* Rb4MoS4 (P-43m, no. 215), +1.2% shear, axes [110] and [001]: r2SCAN net spin moment 0.2 Bohr magnetons per atom
* CrFeSe2F2 (Pm): LDA density of electronic states g(E) within roughly 0.2 eV on either side of the Fermi level 0.895 states/eV per atom, spin polarisation of the electronic states near the Fermi level -51.58 %, largest single-site spin moment (m_max) 2.991 μB
* Pt3Si (C2/m, no. 12): r²SCAN+SOC density of electronic states g(E) within roughly 0.2 eV on either side of the Fermi level 0.179 states/eV per atom
* Ni2B3 (P63/mmc): r2SCAN density of electronic states g(E) within roughly 0.2 eV on either side of the Fermi level 0.385 states/eV per atom, Hill-averaged shear modulus G_H 99.82 GPa, Young's modulus E in the Hill approximation 263.3 GPa, elastic constant C11 308.3 GPa, elastic constant C12 191.9 GPa, elastic constant C13 190.5 GPa
* PbSnSTe (P21/m, no. 11): PET-OMAD-S (machine-learned potential) ΔH_f -0.4 eV atom⁻¹
* NbMo2Pt2Al4 (C222, no. 21), at 4 gigapascals: HSE12s+SOC calculated band-gap energy 0.0 eV
* Ti4Al2Sn5Ge (Cm, no. 8): AM05 density of electronic states g(E) within roughly 0.4 eV on either side of the Fermi level 0.459 states/eV per atom
* BaSrHgP2 (Cmc21, no. 36): LMBJ calculated direct band gap 1.022 eV
* In2AlP3 (Imm2, no. 44): mBJ hole effective mass (harmonic mean over directions) 0.337 mₑ
* Mo3VSe3Te5 (P3m1), at 3 GPa: r²SCAN+rVV10 volumetric change -6.265 %
* CsCl-type PdIn, (111) plane strained biaxially by -1.5%: PBEsol density of electronic states g(E) within roughly 0.2 eV on either side of the Fermi level 0.334 states/eV per atom, mean carrier speed at the Fermi energy 10.34 10⁵ m/s, E_strain 5.675 meV per atom, mean in-plane stress σ_∥ (positive = tensile) -3.676 GPa
* TiZr6Bi (P-3, no. 147): MACE-MPA-0 (machine-learned potential) transverse wave speed c_T in a polycrystalline solid 2.046 km s⁻¹, Debye temperature derived from elastic moduli 240.7 K